## BaAl2TiO6 (R32)
PBEsol+U results
theoretical direct band gap: 1.630 eV

## Sb2STe2, sheet
r²SCAN results
electron effective mass m*: 0.17 m0

## HT-clinoenstatite magnesium metasilicate, +1.5% (001) biaxial strain
PBE0 results
theoretical band gap E_g: 7.3 eV
experiment: unstrained MgSiO3 (enstatite, Pbca): band gap 8.8 eV (300 K, normal-incidence specular reflectance)

## Pb4CCl4 (I4/mmm), in the Cd4CCl4 lattice
r²SCAN results
remark: doubtful
density of states within about 0.2 eV of the Fermi energy: 0.260 states/eV per atom

## Ta2W3N5 (Cm), +1.5% (010) biaxial strain
GGA-PBEsol results
atomic volume: 11 Å3/atom

## RbSbF6 (R-3), on the lattice of RbAsF6
DFT-LDA results
remark: doubtful
harmonic mean of the directional hole effective masses: 3.807 m0

## LuGaPAs (Pmm2), +0.8% (010) biaxial strain
GGA-PBEsol results
distance from Lu to its farthest first-shell neighbor: 2.704 Å
strain component in the direction normal to (010): -0.688 %

## TiGeO4 (R-3m), in the SnGeO4 lattice
GGA-PBEsol results
electron effective mass m*: 1.70 m0